DFT-r2SCAN gives Gd3Co3Ga (Cmcm, #63) a shear modulus of 22 GPa and a Young's modulus of 60 GPa.
DFT-r2SCAN predicts that Rb2CdO2 (Pbcn, #60) has a shear modulus of 14 GPa and a Young's modulus of 38 GPa.